formula & symmetry & case & theory & result \\
\hline
Rh2Cu5 & C2/c & - & PBEsol & volume 12 A^3/atom \\
FeAg3C6N6 & P-31m & P substituting for C, 1 in 12 & r2SCAN & average DOS within approximately ±0.4 eV of the Fermi level 0.138 states/eV per atom; spin polarisation near the Fermi level -35.14 %; net magnetic moment of the simulation cell (spin only) 1 μ_B; highest spin moment of any atom 0.886 μ_B \\